substitutional Ge on the B site (Ge_B) in freestanding monolayer h-BN | r²SCAN+rVV10 with spin–orbit coupling (remark: such values missed their lab check) | donor level (+/0) above Ev 0.27 eV | ε(+1/0) − E_vac -5.77 eV | acceptor level (0/-) above Ev 2.76 eV | ε(0/-1) − E_vac -3.28 eV
4H-SiC, Co_Si, lowest formation energy configuration for each q | HSEsol (remark: the spin is unsure; not checked against measurements) | double acceptor level (-/2-) above Ev 1.93 eV | pressure coefficient of the (-1/-2) charge transition level with respect to the valence band edge 9 meV/GPa | ∂(E_CBM − ε(-1/-2))/∂P -7 meV/GPa
alpha-Si3N4 (P31c), Ir_Si, 6c site, 4-fold coordinated by nitrogen, average site–N distance 1.74 Å | HSE06 (remark: spin-orbit coupling matters here, and is left out; less sure for a partly filled d or f shell; a charge may not be stable; the host's gap may be too narrow) | double acceptor level (-/2-) above Ev 4.29 eV | double acceptor level (-/2-) below Ec 1.84 eV | triple acceptor level (2-/3-) above Ev 4.50 eV | triple acceptor level (2-/3-) below Ec 1.63 eV
α-quartz SiO2 (P3_221), (H_i–F_i) defect complex, lowest formation energy configuration for each q | r2SCAN (remark: the pair may not be bound; not checked against measurements) | transition level (0/2-) above Ev 5.57 eV | pressure coefficient of the (0/-2) charge transition level with respect to the valence band edge -14 meV/GPa | ∂(E_CBM − ε(0/-2))/∂P 107 meV/GPa
ZB InP, Cl_P | G0W0 from r²SCAN + r²SCAN+rVV10 relaxation energies (remark: not converged with the cell's size; not checked against measurements) | transition level (2+/0) above Ev 1.28 eV
zincblende Ge0.5Si0.5 (F-43m), B_Si | DD-RSH-CAM + a hydrogenic model with r²SCAN's band mass (remark: this method missed its lab check) | acceptor level (0/-) above Ev 0.03 eV | acceptor level (0/-) below Ec 0.98 eV
zincblende AlAs (F-43m), Zn_i | HSE06 (remark: a lower state may be missing; this method missed its lab check) | transition level (2+/0) above Ev 1.32 eV | transition level (2+/0) below Ec 0.77 eV
zincblende GaAs (F-43m), Nb_Ga | HSE06 (remark: spin-orbit coupling matters here, and is left out; less sure for a partly filled d or f shell) | donor level (+/0) above Ev 0.27 eV | donor level (+/0) below Ec 1.09 eV